| compound | symmetry | case | method | remark | result |
|---|---|---|---|---|---|
| Hf2PtAl2 | P4/mbm | neutral Hf-on-Pt antisite, 40-atom cell, from the pure elements | HSE06 hybrid DFT | doubtful: it includes the strain energy of another functional's geometry | energy of formation 5.22 eV |
| Mg2CdHgSe4 | P3m1 | - | HSE06 hybrid DFT | - | heat of formation -0.97 eV per atom |
| ZrNb₂Mo₂ | - | (001)-oriented slab, about 9 Å thick, orientation given in the ordered crystal's axes, with tantalum in place of the outermost molybdenum | DFT (PBEsol) | - | E_vac − EF 4.67 eV |
| MgCdZnSe3 | Cm | neutral Zn vacancy, 36-atom cell, from the pure elements | DFT-LDA | doubtful: it includes the strain energy of another functional's geometry | energy of formation 3.78 eV |